- Ti occupying Ru sites at a symmetric tilt boundary in CsCl-type RuAl (Σ = 5, boundary plane (310), tilt axis [001]), segregant areal density 3.55 nm^-2: r2SCAN shortest Ti-Ru distance 2.44 Å, shortest Ti-Al distance 2.66 Å, shortest Ti-Ti distance 2.98 Å, expansion normal to the boundary, relative to the clean one 0.10 Å